Simulation summary

1. barium lutetium silver telluride (BaLuAgTe3) [Cmcm]: r²SCAN+rVV10 nearest-neighbour Ag–Te distance 2.77 Å, nearest-neighbour Lu–Te distance 3.06 Å, nearest-neighbour Ba–Te distance 3.46 Å
2. Ca-Au-Zn compound Ca3Au2Zn9 [Immm]: r2SCAN closest Zn–Zn contact distance 2.57 Å, nearest-neighbour Au–Zn distance 2.64 Å, nearest-neighbour Ca–Zn distance 3.04 Å
3. Au3InBiSb [P21/m]: r2SCAN nearest-neighbour Au–Sb distance 2.69 Å, nearest-neighbour Au–In distance 2.80 Å, nearest-neighbour Au–Bi distance 2.88 Å
4. Ca-In-Ga compound Ca2InGa2 [C2/m]: r2SCAN closest Ga–Ga contact distance 2.57 Å, nearest-neighbour In–Ga distance 2.75 Å, nearest-neighbour Ca–Ga distance 3.12 Å
5. Hg2AsCl [Pmma]: r²SCAN+rVV10 nearest-neighbour Hg–As distance 2.51 Å, nearest-neighbour Hg–Cl distance 2.63 Å
6. Na3Sr [Immm]: r2SCAN closest Na–Na contact distance 3.62 Å, nearest-neighbour Na–Sr distance 3.86 Å
7. yttrium silver germanide (YAgGe) [P-62m]: r2SCAN nearest-neighbour Ag–Ge distance 2.72 Å, nearest-neighbour Y–Ge distance 2.96 Å
8. Sc-Ni-Zn compound ScNi3Zn9 [C2/m]: r2SCAN nearest-neighbour Ni–Zn distance 2.42 Å, nearest-neighbour Sc–Zn distance 2.89 Å
9. Y-Mg-Pd-In compound YMg2Pd4In [R-3m]: r2SCAN nearest-neighbour Pd–In distance 2.72 Å, nearest-neighbour Mg–Pd distance 2.73 Å, nearest-neighbour Y–Pd distance 2.87 Å
10. Tm-Cu-Al compound TmCu4Al8 [I4/mmm]: r2SCAN nearest-neighbour Cu–Al distance 2.54 Å, closest Cu–Cu contact distance 2.54 Å, closest Al–Al contact distance 2.65 Å, nearest-neighbour Tm–Al distance 3.03 Å
11. sodium lanthanum erbium telluride (Na3LaEr2Te6) [C2/m]: r²SCAN+rVV10 nearest-neighbour Er–Te distance 3.06 Å, nearest-neighbour Na–Te distance 3.14 Å, nearest-neighbour La–Te distance 3.20 Å
12. Sc-W-Al compound Sc2WAl3 [P6_3/mmc]: r2SCAN closest Al–Al contact distance 2.64 Å, nearest-neighbour W–Al distance 2.68 Å, nearest-neighbour Sc–Al distance 3.02 Å
13. Dy4Po3S4 [C2/m]: r²SCAN+rVV10 nearest-neighbour Dy–S distance 2.67 Å, closest Po–Po contact distance 3.01 Å, nearest-neighbour Dy–Po distance 3.16 Å
14. PdSnSe [Pca21]: r2SCAN nearest-neighbour Pd–Se distance 2.60 Å, nearest-neighbour Pd–Sn distance 2.65 Å
15. ZrIr6Ga5 [Cmmm]: r2SCAN nearest-neighbour Ir–Ga distance 2.58 Å, nearest-neighbour Zr–Ir distance 2.74 Å
16. potassium barium uranium selenide (KBa2USe5) [Immm]: r²SCAN+rVV10 nearest-neighbour U–Se distance 2.66 Å, nearest-neighbour Ba–Se distance 3.19 Å, nearest-neighbour K–Se distance 3.89 Å
17. strontium copper phosphide (Sr3Cu2P4) [C2/m]: r2SCAN nearest-neighbour Cu–P distance 2.27 Å, nearest-neighbour Sr–P distance 3.02 Å
18. C14H8Br2N2O2Re [P-1]: r²SCAN+rVV10 nearest-neighbour H–C distance 1.08 Å, nearest-neighbour C–O distance 1.15 Å, nearest-neighbour N–C distance 1.33 Å, closest C–C contact distance 1.36 Å, nearest-neighbour Re–C distance 1.90 Å, nearest-neighbour Re–Br distance 2.51 Å
19. Nb-Co-Ga compound Nb2CoGa3 [P6_3/mmc]: r2SCAN nearest-neighbour Co–Ga distance 2.46 Å, closest Nb–Nb contact distance 2.88 Å
20. Sc-Ni-Zn compound Sc3NiZn2 [P4/mmm]: r2SCAN nearest-neighbour Sc–Ni distance 2.75 Å, nearest-neighbour Sc–Zn distance 2.86 Å
21. full-Heusler Li2TlBi: r2SCAN nearest-neighbour Li–Bi distance 3.10 Å, nearest-neighbour Li–Tl distance 3.10 Å
22. Au2SiS3 [Pnnm]: r²SCAN+rVV10 nearest-neighbour Si–S distance 2.15 Å, nearest-neighbour Au–S distance 2.32 Å
23. K3Ce3GeS8 [R-3m]: r²SCAN+rVV10 nearest-neighbour Ge–S distance 2.73 Å, nearest-neighbour Ce–S distance 2.75 Å, nearest-neighbour K–S distance 3.16 Å
24. Sr2SnO2S2 [C2/m]: r2SCAN nearest-neighbour Sn–O distance 1.98 Å, nearest-neighbour Sr–O distance 2.41 Å, nearest-neighbour Sn–S distance 2.66 Å
25. Ca-Ir-Zn-Ga compound Ca2Ir4ZnGa3 [P-4m2]: r2SCAN nearest-neighbour Ir–Ga distance 2.45 Å, nearest-neighbour Ir–Zn distance 2.49 Å, nearest-neighbour Ca–Ga distance 3.20 Å
26. platinum aluminum silicide (Pt4AlSi) [P4/mmm]: r2SCAN nearest-neighbour Pt–Si distance 2.46 Å, nearest-neighbour Pt–Al distance 2.50 Å
27. barium lanthanum bismuth oxide (Ba4LaBi3O12) [Im-3m]: r2SCAN nearest-neighbour Bi–O distance 2.11 Å, nearest-neighbour La–O distance 2.29 Å, nearest-neighbour Ba–O distance 3.11 Å
28. K3PaU2Te6 [C2/m]: r²SCAN+rVV10 nearest-neighbour Pa–Te distance 3.14 Å, nearest-neighbour U–Te distance 3.17 Å, nearest-neighbour K–Te distance 3.46 Å
29. yttrium germanide (Y5Ge4) [Cmce]: r2SCAN closest Ge–Ge contact distance 2.78 Å, nearest-neighbour Y–Ge distance 2.97 Å
30. europium rhodium boride (EuRh3B2) [P6/mmm]: r2SCAN nearest-neighbour Rh–B distance 2.18 Å, closest Eu–Eu contact distance 2.93 Å
31. EuPu2H8 [Immm]: r2SCAN closest H–H contact distance 2.25 Å, nearest-neighbour Pu–H distance 2.27 Å, nearest-neighbour Eu–H distance 2.33 Å
32. SbCl3F2 [I4]: r²SCAN+rVV10 nearest-neighbour Sb–F distance 1.88 Å, nearest-neighbour Sb–Cl distance 2.29 Å